{"compound": "In2BAs3", "space_group": "P3m1, No. 156", "system": "neutral vacant arsenic site (VAs) (site 5 of 6), 48-atom cell, μ_i = μ_i(pure element)", "method": "r2SCAN+D3(BJ)-ATM", "E_f [eV]": 1.94}
{"compound": "CdZn3S2Se2", "space_group": "P-4m2, No. 115", "system": "neutral interstitial cadmium (Cd_i), 32-atom cell, μ_i = μ_i(pure element)", "method": "DFT-HSE06", "remark": "doubtful: it includes the strain energy of another functional's geometry", "E_f [eV]": 3.85}